monoclinic In2Sr2O5 (C2/m), In-site Sn
functional: HSE06
charge-state transition level (+1/0) referenced to the VBM: 3.01 eV
charge-state transition level (+1/0) under the CBM: 0.02 eV

monoclinic GaCsSe3 (P21/c), Se-site Br, 4e site (0.5, 0.67, 0.69)
functional: HSE06
charge-state transition level (+1/-1) referenced to the VBM: 1.25 eV
charge-state transition level (+1/-1) under the CBM: 1.48 eV

MgHgSe2 (Cm), Se vacancy, site 2a at 0.31 0 0.44
functional: HSE06
remark: further charges may be stable
charge-state transition level (+2/0) referenced to the VBM: 1.12 eV
charge-state transition level (+2/0) under the CBM: 0.38 eV

BaB2Se4 (Cccm), K on Ba's site
functional: r²SCAN+rVV10 with HSE06 band edges
remark: further charges may be stable
charge-state transition level (0/-1) referenced to the VBM: 0.27 eV
charge-state transition level (0/-1) under the CBM: 2.27 eV

Ag2CdSnSeS3 (Cm), F on S's site, site 2a at 0.86 0 0.72
functional: HSE06
charge-state transition level (+1/0) referenced to the VBM: 1.11 eV
charge-state transition level (+1/0) under the CBM: 0.02 eV

monoclinic K2OHBr (P21/m), antisite Br on the O sublattice
functional: r²SCAN with HSE06 band edges
charge-state transition level (+1/0) referenced to the VBM: 3.34 eV
charge-state transition level (+1/0) under the CBM: 1.83 eV
charge-state transition level (0/-1) referenced to the VBM: 3.74 eV
charge-state transition level (0/-1) under the CBM: 1.43 eV

hexagonal GaN, Ca-C pair (Ca_{Ga}–C_{Ga})
functional: r2SCAN
charge-state transition level (+1/0) referenced to the VBM: 0.31 eV

GeSb4S7 (P21/m), Sb vacancy, site 2e at 0.85 0.25 0.45
functional: HSE06
charge-state transition level (-1/-3) referenced to the VBM: 0.66 eV
charge-state transition level (-1/-3) under the CBM: 0.97 eV

hexagonal GaInO3 (P63/mmc), Ga interstitial
functional: DD-RSH-CAM
charge-state transition level (+3/+1) referenced to the VBM: 3.86 eV
charge-state transition level (+3/+1) under the CBM: 0.63 eV

low clinoenstatite MgSiO3, Si-site P, 4e site (0.05, 0.16, 0.82)
functional: HSE06
charge-state transition level (+1/-1) referenced to the VBM: 4.90 eV
charge-state transition level (+1/-1) under the CBM: 1.84 eV

tetragonal YNbO4 (I41/a), Mg on Y's site
functional: r²SCAN with HSE06 band edges
charge-state transition level (+2/+1) referenced to the VBM: 0.85 eV
charge-state transition level (+2/+1) under the CBM: 4.61 eV
charge-state transition level (+1/-1) referenced to the VBM: 1.10 eV
charge-state transition level (+1/-1) under the CBM: 4.35 eV

orthorhombic ScBiO4 (Cmmm), Sc-site Mg
functional: HSE06
remark: further charges may be stable
charge-state transition level (0/-1) referenced to the VBM: 0.62 eV
charge-state transition level (0/-1) under the CBM: 1.13 eV

rhombohedral ordered In1.5Al0.5O3 (R-3), Al vacancy, site at 0 0 0, multiplicity 3, Wyckoff letter a
functional: r²SCAN with HSE06 band edges
remark: further charges may be stable
charge-state transition level (+2/+1) referenced to the VBM: 0.56 eV
charge-state transition level (+2/+1) under the CBM: 2.78 eV
charge-state transition level (+1/0) referenced to the VBM: 1.36 eV
charge-state transition level (+1/0) under the CBM: 1.97 eV
charge-state transition level (-2/-3) referenced to the VBM: 2.18 eV
charge-state transition level (-2/-3) under the CBM: 1.15 eV

rhombohedral In4CdAs4Se (R3m), Cd vacancy
functional: r²SCAN+rVV10 with HSE06 band edges
remark: further charges may be stable
charge-state transition level (-1/-2) referenced to the VBM: 0.12 eV
charge-state transition level (-1/-2) under the CBM: 0.32 eV

Tm4O4(BO3)Cl (P21/c), Zr on Tm's site, site 4e at 0.07 0.62 0.41
functional: r²SCAN with HSE06 band edges
remark: 4f levels left out
charge-state transition level (-2/-3) referenced to the VBM: 6.19 eV
charge-state transition level (-2/-3) under the CBM: 0.34 eV

WMoSe4 (P-6m2), Re on W's site
functional: r²SCAN+rVV10 with HSE06 band edges
charge-state transition level (+1/0) referenced to the VBM: 1.07 eV
charge-state transition level (+1/0) under the CBM: 0.35 eV

ZnTe (F-43m), Tb on Zn's site
functional: HSE06
remark: 4f levels left out
charge-state transition level (+1/-1) referenced to the VBM: 2.15 eV
charge-state transition level (+1/-1) under the CBM: 0.17 eV

orthorhombic CaKF3 (Pnma), F vacancy, on the 4c site with fractional coordinates (0.47, 0.25, 0.58)
functional: r²SCAN with HSE06 band edges
charge-state transition level (+1/0) referenced to the VBM: 6.85 eV
charge-state transition level (+1/0) under the CBM: 2.12 eV
charge-state transition level (0/-1) referenced to the VBM: 8.43 eV
charge-state transition level (0/-1) under the CBM: 0.53 eV

Ag2PSe3 (P212121), S on Se's site, site 4a at 0.24 0.2 0.79
functional: r²SCAN with HSE06 band edges
remark: further charges may be stable
charge-state transition level (0/-2) referenced to the VBM: 1.75 eV
charge-state transition level (0/-2) under the CBM: 0.12 eV

monoclinic ScBiS3 (P21/m), S interstitial
functional: r²SCAN+rVV10 with HSE06 band edges
remark: further charges may be stable
charge-state transition level (+2/0) referenced to the VBM: 0.49 eV
charge-state transition level (+2/0) under the CBM: 1.33 eV
charge-state transition level (0/-2) referenced to the VBM: 1.28 eV
charge-state transition level (0/-2) under the CBM: 0.53 eV

monoclinic ZnGaInO4 (P2/m), vacancy-Al pair (V_{In}–Al_{Ga}), ordered alloy phase
functional: HSE06
remark: Al_Ga–v_In(-2) can rearrange into a lower defect; Al_Ga–v_In can rearrange into a lower defect
charge-state transition level (-2/-3) referenced to the VBM: 1.48 eV
charge-state transition level (-2/-3) under the CBM: 1.50 eV

cubic ordered Mg0.25Zn0.75S (P-43m), S interstitial
functional: r²SCAN with HSE06 band edges
charge-state transition level (-1/-2) referenced to the VBM: 3.32 eV
charge-state transition level (-1/-2) under the CBM: 0.25 eV

orthorhombic Ge2ON2 (Cmc21), Ge vacancy
functional: r²SCAN with HSE06 band edges
remark: further charges may be stable
charge-state transition level (-2/-4) referenced to the VBM: 4.12 eV
charge-state transition level (-2/-4) under the CBM: 0.31 eV

tetragonal GaAgGeS4 (I-4), S-site N
functional: r²SCAN with HSE06 band edges
charge-state transition level (0/-1) referenced to the VBM: 1.08 eV
charge-state transition level (0/-1) under the CBM: 2.00 eV

monoclinic Al2CaSiO6 (Cc), Al-site Mn, site at 0.3 0.4 0.97, multiplicity 4, Wyckoff letter a
functional: r²SCAN with HSE06 band edges
remark: further charges may be stable
charge-state transition level (+2/+1) referenced to the VBM: 1.45 eV
charge-state transition level (+2/+1) under the CBM: 5.19 eV
charge-state transition level (-1/-2) referenced to the VBM: 6.16 eV
charge-state transition level (-1/-2) under the CBM: 0.48 eV

diamond cubic Si (Fd-3m), In on Si's site next to S on Si's site
functional: HSE06
charge-state transition level (+1/0) referenced to the VBM: 0.95 eV
charge-state transition level (+1/0) under the CBM: 0.20 eV

C (Fd-3m), N on C's site next to N on C's site
functional: r2SCAN
charge-state transition level (+1/0) referenced to the VBM: 0.86 eV

cubic AgSbF6 (Ia-3), H interstitial defect
functional: HSE06
charge-state transition level (+1/-1) referenced to the VBM: 2.69 eV
charge-state transition level (+1/-1) under the CBM: 1.04 eV

T2-Al2MgC2, Al-site Si
functional: HSE06
charge-state transition level (+1/0) referenced to the VBM: 2.48 eV
charge-state transition level (+1/0) under the CBM: 0.01 eV

monoclinic SrS2C2N2 (C2/c), S interstitial
functional: r²SCAN with HSE06 band edges
charge-state transition level (-1/-2) referenced to the VBM: 3.50 eV
charge-state transition level (-1/-2) under the CBM: 1.51 eV

cubic CaTe2 (Pa-3), H interstitial defect
functional: r²SCAN+rVV10 with HSE06 band edges
remark: further charges may be stable
charge-state transition level (+1/-1) referenced to the VBM: 1.15 eV
charge-state transition level (+1/-1) under the CBM: 1.44 eV

2H-WS2 (P63/mmc), W-site Nb
functional: r²SCAN+rVV10 with HSE06 band edges
charge-state transition level (0/-1) referenced to the VBM: 0.09 eV
charge-state transition level (0/-1) under the CBM: 1.48 eV